First-principles data

Q: What does DFT-PBEsol give for a (0 0 1) slab of rock salt KH (film thickness 22.4 Å) (remark: doubtful: the cell, or its vacuum, may be too small for this result)?
A: The theoretical band gap is 3.13 eV.

Q: What does DFT-PBEsol give for a (10-10) slab of ZnO (film thickness 5.6 Å)?
A: The theoretical band gap is 1.28 eV.
Experimentally, bulk ZnO (P63mc) has a band gap of 3.2 eV (bulk).

Task: estimate the PET-OMat-S (machine-learned potential) result for calcium at the lanthanum position in NaLaScNbO6 (C2/m) (on 1 of 4 sublattice sites) (remark: doubtful: the cells may differ in a second way, such as a distortion that only some of them made, so their differences needn't come from the stated change).
Answer: substitution energy 2.90 eV

Q: What does AM05 give for Rb2N2O3Se2S (Pm)?
A: The formation energy is -0.55 eV/atom.

Q: What does DFT (LDA) give for a film with its surfaces parallel to the (001) planes of NiS (thickness ~14 Å, Te replacing the outermost S atoms)?
A: The work function is 4.15 eV.

Q: What does r²SCAN+rVV10 give for the (100) surface of Ni2Cu3 (C2/m) (10.8 Å film) (remark: doubtful: it includes the strain energy of another functional's geometry)?
A: The surface energy is 2.62 J/m2.

Q: What does DFT-PBE give for a (0 1 0) slab of orthorhombic LiInSe2 (film thickness 17.1 Å)?
A: The mean distance to the nearest neighbour is 2.561 Å, the distance between the film's outermost nuclei is 15.45 Å and the shortest distance between two atoms is 2.467 Å.

Q: What does B3LYP give for a (1 1 0) slab of thortveitite-type Cd2V2O7 (film thickness 16.6 Å)?
A: The ionization energy is 8.34 eV.

Q: What does DFT (LDA) give for an atomically thin sheet of GaTe (R3m) (2-layer slab)?
A: The cleavage energy is 0.17 J/m2.

Q: What does SevenNet-l3i5 (machine-learned potential) give for VNbO4 (P-421m)?
A: The elastic constant C44 is 9.86 GPa and the Poisson's ratio (Hill average) is 0.405.

Q: What does DFT-PBE give for Pt2GeSi (P21/m)?
A: The density of states within about 0.2 eV of the Fermi level is 0.263 states/eV per atom.

Q: What does SevenNet-0 (machine-learned potential) give for HgZn4S5 (R3m)?
A: The volume is 21.5 Å³/atom.